{"compound": "pentatitanium trisilicide", "space_group": "P6₃/mcm, no. 193", "system": "lanthanum substitutional on titanium, the lowest of the inequivalent sites", "method": "DFT-r2SCAN", "μ(La) [μ_B]": 0, "defect relaxation volume [Å³]": 16.9, "nearest La–Si separation [Å]": 2.77, "nearest La–Ti separation [Å]": 3.05}